First-principles data

When BaSiS3 (C2/c, monoclinic) is calculated with r2SCAN+rVV10, the second-order elastic constant C44 is 20.9 GPa, the second-order elastic constant C55 is 20.7 GPa, the second-order elastic constant C66 is 12.9 GPa, the second-order elastic constant C15 is -1.5 GPa, the second-order elastic constant C25 is -1.6 GPa and the second-order elastic constant C35 is 0.3 GPa.
We ran r²SCAN on Gd4Zr3O12 (P-1, triclinic) and found that its second-order elastic constant C45 is 3.4 GPa, its second-order elastic constant C46 is 1.9 GPa and its second-order elastic constant C56 is 7.0 GPa.
When Cu2Mn3TiS8 (R-3m, rhombohedral) is calculated with r²SCAN, the second-order elastic constant C11 is 139 GPa, the second-order elastic constant C12 is 65.5 GPa, the second-order elastic constant C13 is 58.1 GPa, the second-order elastic constant C33 is 146 GPa, the second-order elastic constant C44 is 30.8 GPa and the second-order elastic constant C14 is 11.9 GPa.
When CuAuSe3S (P21/m, monoclinic) is calculated with r²SCAN, the second-order elastic constant C46 is 5.3 GPa.
We ran r2SCAN+rVV10 on C16H16N6O8 (C2, monoclinic) and found that its second-order elastic constant C11 is 21.9 GPa, its second-order elastic constant C12 is 10.9 GPa, its second-order elastic constant C13 is 4.8 GPa, its second-order elastic constant C22 is 42.1 GPa, its second-order elastic constant C23 is 14.4 GPa and its second-order elastic constant C33 is 59.0 GPa.
We ran r²SCAN on Sr3In9Ga2 (Immm) and found that its second-order elastic constant C44 is 14.8 GPa, its second-order elastic constant C55 is 20.8 GPa and its second-order elastic constant C66 is 17.4 GPa.
We ran r2SCAN+rVV10 on CrH16C8O2Br2 (P-1, triclinic) and found that its second-order elastic constant C24 is 1.0 GPa, its second-order elastic constant C25 is 0.4 GPa, its second-order elastic constant C26 is -0.5 GPa, its second-order elastic constant C34 is 5.8 GPa, its second-order elastic constant C35 is 1.5 GPa and its second-order elastic constant C36 is -1.1 GPa.
When Y3Pd4Al7 (C2/m, monoclinic) is calculated with r²SCAN, the second-order elastic constant C11 is 172 GPa, the second-order elastic constant C12 is 83.1 GPa, the second-order elastic constant C13 is 63.0 GPa, the second-order elastic constant C22 is 178 GPa, the second-order elastic constant C23 is 89.9 GPa and the second-order elastic constant C33 is 163 GPa.
We ran r²SCAN on Ba2(O2)F2 (C2/m, monoclinic) (remark: elastically unstable) and found that its second-order elastic constant C46 is 16.3 GPa.
When Pd3Cu5Au3 (Cm, monoclinic) is calculated with r²SCAN, the second-order elastic constant C44 is 64.4 GPa, the second-order elastic constant C55 is 30.7 GPa, the second-order elastic constant C66 is 67.7 GPa, the second-order elastic constant C15 is -11.6 GPa, the second-order elastic constant C25 is 1.6 GPa and the second-order elastic constant C35 is 8.7 GPa.
When BaPtAu3 (P63/mmc) is calculated with r²SCAN, the second-order elastic constant C11 is 125 GPa, the second-order elastic constant C12 is 107 GPa, the second-order elastic constant C13 is 63.1 GPa, the second-order elastic constant C33 is 129 GPa and the second-order elastic constant C44 is 29.4 GPa.
We ran r²SCAN on Y8CuSe7 (Fm-3m, cubic) and found that its second-order elastic constant C11 is 171 GPa, its second-order elastic constant C12 is 25.0 GPa and its second-order elastic constant C44 is 25.9 GPa.
When In4Ge (C2/m, monoclinic) is calculated with r²SCAN, the second-order elastic constant C46 is -0.2 GPa.
When Mn3Al (I4/mmm, tetragonal) is calculated with r²SCAN, the second-order elastic constant C11 is 157 GPa, the second-order elastic constant C12 is 83.3 GPa, the second-order elastic constant C13 is 68.6 GPa, the second-order elastic constant C33 is 147 GPa, the second-order elastic constant C44 is 110 GPa and the second-order elastic constant C66 is 97.8 GPa.
When Ag2InAlSe4 (I-4, tetragonal) is calculated with r2SCAN+rVV10, the second-order elastic constant C11 is 72.4 GPa, the second-order elastic constant C12 is 52.0 GPa, the second-order elastic constant C13 is 50.6 GPa, the second-order elastic constant C33 is 63.4 GPa, the second-order elastic constant C44 is 16.1 GPa and the second-order elastic constant C66 is 22.0 GPa.
When Ca3Ag2AuIn3 (P-62m, hexagonal) is calculated with r²SCAN, the second-order elastic constant C11 is 85.9 GPa, the second-order elastic constant C12 is 35.8 GPa, the second-order elastic constant C13 is 51.6 GPa, the second-order elastic constant C33 is 52.4 GPa and the second-order elastic constant C44 is 30.8 GPa.
We ran r2SCAN+rVV10 on SrSe2 (Pnma, orthorhombic) and found that its second-order elastic constant C44 is 30.0 GPa, its second-order elastic constant C55 is 32.4 GPa and its second-order elastic constant C66 is 47.1 GPa.
When ScCu3Al2 (P63/mmc, hexagonal) is calculated with r²SCAN, the second-order elastic constant C11 is 221 GPa, the second-order elastic constant C12 is 96.9 GPa, the second-order elastic constant C13 is 60.1 GPa, the second-order elastic constant C33 is 192 GPa and the second-order elastic constant C44 is 71.7 GPa.
When Ca6Ag2N (P21/c) is calculated with r²SCAN, the second-order elastic constant C46 is -1.0 GPa.
When Ag3SiF8 (C222, orthorhombic) is calculated with r²SCAN (remark: elastically unstable), the second-order elastic constant C11 is 23.3 GPa, the second-order elastic constant C12 is 20.0 GPa, the second-order elastic constant C13 is 27.8 GPa, the second-order elastic constant C22 is 36.4 GPa, the second-order elastic constant C23 is 39.0 GPa and the second-order elastic constant C33 is 103 GPa.
We ran r2SCAN+U on Mg3Mn3O4(BO3)2 (P1, triclinic) and found that its second-order elastic constant C45 is 1.2 GPa, its second-order elastic constant C46 is 3.0 GPa and its second-order elastic constant C56 is 9.3 GPa.
When AgBiVO5 (P-1) is calculated with r²SCAN, the second-order elastic constant C44 is 25.6 GPa, the second-order elastic constant C55 is 30.9 GPa, the second-order elastic constant C66 is 30.2 GPa, the second-order elastic constant C14 is -1.2 GPa, the second-order elastic constant C15 is 12.3 GPa and the second-order elastic constant C16 is 10.9 GPa.
When NbCo2Ni (P4/mmm, tetragonal) is calculated with r²SCAN, the second-order elastic constant C11 is 376 GPa, the second-order elastic constant C12 is 159 GPa, the second-order elastic constant C13 is 176 GPa, the second-order elastic constant C33 is 336 GPa, the second-order elastic constant C44 is 162 GPa and the second-order elastic constant C66 is 154 GPa.
When KNdSiS4 (P21) is calculated with r2SCAN+rVV10, the second-order elastic constant C11 is 67.8 GPa, the second-order elastic constant C12 is 15.6 GPa, the second-order elastic constant C13 is 15.5 GPa, the second-order elastic constant C22 is 60.7 GPa, the second-order elastic constant C23 is 10.4 GPa and the second-order elastic constant C33 is 43.2 GPa.